According to HSE06, a S substitutional on P (6-fold site) in Zn4KP3 [R-3m] (1 out of 12) (remark: doubtful: it includes the strain energy of another functional's geometry) has a substitution energy E_sub of 0.1 eV. At the GGA-PBEsol level, NiPdY4 [C2/c] shows a V/N of 24 Å³ per atom. According to MACE-MPA-0 (machine-learned potential), AlAuHf [P-62m] (remark: without LO-TO splitting) has a top zone-centre optical mode of 310 cm-1. According to MACE-MPA-0 (machine-learned potential), the Au8Pt (001) surface [I4/mmm] (d_slab = 8.1 Å) has a surface energy γ of 1.0 J/m². At the MACE-MPA-0 (machine-learned potential) level, a neutral O vacancy defect in stishovite (SiO2) [P4_2/mnm] (in the oxygen-rich limit, using a cell of 24 atoms) shows a formation energy of 7.5 eV. According to OFR2, Nb substituting for Mo in MoNi5 [F-43m] (1 in 4) (remark: doubtful: it includes the strain energy of another functional's geometry) has a substitution energy E_sub of -1.4 eV. At the GGA-PBEsol level, V2Ta16N9 [C2/m] (near pair) shows a near-Fermi-level density of states (DOS, window half-width ≈ 0.4 eV) of 0.418 states/eV per atom and a pair interaction energy (negative = attractive) of -0.009 eV. According to optB86b-vdW, Y5InTe4 [I4/m] (remark: doubtful: it includes the strain energy of another functional's geometry) has a formation enthalpy of -1.2 eV/atom. According to PET-MAD-S 1.6 (machine-learned potential), a neutral Zr vacancy defect (site 3 of 3) in Zr3HfSb2As2 [P3m1] (32-site supercell, all Δμ = 0 relative to the elemental phases) has a formation energy of 2.3 eV. At the r²SCAN+SOC level, the Sn2Ir2Mg (0001) surface [P-3m1] (d_slab = 10.8 Å) shows a near-Fermi-level density of states (DOS, window half-width ≈ 0.2 eV) of 0.473 states/eV per atom. At the r²SCAN level, a neutral Cu vacancy defect in a sheet of AlCuTe2 (supercell of 36 atoms) shows a maximum local spin moment of 0.066 Bohr magnetons. According to WC, the AlGa2Sr (001) surface [Pnma] (d_slab = 11.4 Å) (remark: doubtful: it includes the strain energy of another functional's geometry) has a surface energy γ of 0.9 J/m².